Calculated properties

According to transition-state theory on HSE06-D3(BJ)//r2SCAN+rVV10, the reaction PH3(g) + Cl* → PH2* + HCl(g) (exchange with a surface group; the two bonds swap partners) at a surface Ge atom on chlorine-passivated germanium (001) surface with 2×1 periodicity (2.56 nm² cell) (remark: not checked against measurements) has a log rate (base 10, s⁻¹ per free site) with the gas at 1 Torr as the initial state, at 300 °C of -0.2, a log rate (base 10, s⁻¹ per free site) with the gas at 1 Torr as the initial state, at 400 °C of 0.2 and a log rate (base 10, s⁻¹ per free site) with the gas at 1 Torr as the initial state, at 500 °C of 0.5.
At the transition-state theory on ωB97M-V//r2SCAN+rVV10 with a CCSD(T) cluster correction level, the ligand transfer F* + Zn(CH3)2 → CH3* + ZnF(CH3), which hands CH3 to a top Si atom (originally bonded to 3 O and 1 F) on amorphous SiO₂ with 4.1 F/nm² (1.45 nm² cell) (remark: r2SCAN+rVV10 missed its lab check on barriers; one patch of a glass that a learned potential made; the surface is metastable, as it has a lower form) shows a lg(r/s⁻¹) per free surface site at 150 °C, starting from the gas at a pressure of 1 Torr of -13.3, a lg(r/s⁻¹) per free surface site at 250 °C, starting from the gas at a pressure of 1 Torr of -10.5, a lg(r/s⁻¹) per free surface site at 350 °C, starting from the gas at a pressure of 1 Torr of -8.5, a log10 of the surface reaction rate constant in s⁻¹ at 150 °C, from the adsorbed state of -6.8, a log10 of the surface reaction rate constant in s⁻¹ at 250 °C, from the adsorbed state of -3.2 and a log10 of the surface reaction rate constant in s⁻¹ at 350 °C, from the adsorbed state of -0.8.